Computed values

Crystal	Symmetry	Case	Functional	Remark	Specific surface energy [J m-2]
Nb4NiGe	P4/mcc	(001) surface, no spin	r2SCAN	-	2.5
Sc$_4$SiTe$_3$	P2/c, no. 13	(010) surface plane	r2SCAN	-	0.6
layered perovskite Sr$_2$MoO$_4$	I4/mmm, no. 139	(101) surface plane	r2SCAN	-	1.2
Na$_2$SiS$_3$	Cmc2$_1$, no. 36	(100) surface plane	r²SCAN+rVV10	-	0.3
ScTi2N	Cmmm	(021) surface	r2SCAN	-	1.9
HfCoGa	P$\bar{6}$2m, no. 189	(30$\bar{3}$2) surface plane	r2SCAN	-	2.1
Li$_2$Tl$_2$GeTe$_4$	Fmm2, no. 42	(100) surface plane	r²SCAN+rVV10	-	0.3
Hf$_2$Ni	I4/mcm, no. 140	(211) surface plane, NM calculation	r2SCAN	-	2.0
DyTaN$_2$	Pnma, no. 62	(010) surface plane	r2SCAN	-	2.2
Zr$_2$Al$_3$	Fdd2, no. 43	(151) surface plane	r2SCAN	-	1.8
Nb$_{13}$In$_3$	Amm2, no. 38	(100) surface plane	r2SCAN	-	2.0
Ti$_4$Rh$_3$	R$\bar{3}$, no. 148	(10$\bar{1}$0) surface plane	r2SCAN	-	2.0
CsNaZnTe$_2$	C2/c, no. 15	(110) surface plane	r²SCAN+rVV10	perhaps lowered by a distortion	0.3
CoAuO$_2$	P6$_3$/mmc, no. 194	(21$\bar{3}$0) surface plane, NM calculation	r2SCAN	-	1.6
calcite-type manganese carbonate	-	(10-14)-oriented surface	r2SCAN	-	0.5
CaGa$_2$O$_4$	P2$_1$/m, no. 11	(010) surface plane	r2SCAN	-	0.9
Hg5Te4Se	R3m	(11-23) surface	r²SCAN+rVV10	-	0.3
Tl$_2$CdSnTe$_4$	I$\bar{4}$2m, no. 121	(310) surface plane	r2SCAN	-	0.2
La$_2$Pd$_4$Cu$_3$	Cmce, no. 64	(130) surface plane	r2SCAN	-	1.2
Nb$_2$MnFe$_3$	P6$_3$/mmc, no. 194	(10$\bar{1}$0) surface plane	r2SCAN	-	2.7
Sr$_5$Si$_2$N$_6$	C2/c, no. 15	(11$\bar{2}$) surface plane	r2SCAN	-	0.9
V$_5$GeB$_2$	I4/mcm, no. 140	(112) surface plane	r²SCAN+rVV10	-	3.5
LiSiB	F$\bar{4}$3m, no. 216	(311) surface plane	r²SCAN+rVV10	may be polar	2.2
Sr$_2$Si$_3$	Cmcm, no. 63	(131) surface plane	r2SCAN	-	0.5